Calculated properties

At the HSE06 with spin–orbit coupling level, the Ge-site P impurity in the a-Ti₀.₅₀(Si,Ge)0.50 contact layer on Si₀.₅Ge₀.₅ (sample 7, site 3, coordination shell: 1 Ti, 3 Si) shows an E_seg (bulk → site) of -1.39 eV and an electron barrier height shift of -0.143 eV.
At the r2SCAN (VASP, unrelaxed, spin orbit: False) level, Sb for Si in plane 2 (site 2, with 4 Si as neighbours) at a contact of amorphous Ti0.33Si0.67 on Si, sample 4 shows an E_seg (bulk → site) of -0.49 eV and an electron barrier height shift of -0.575 eV.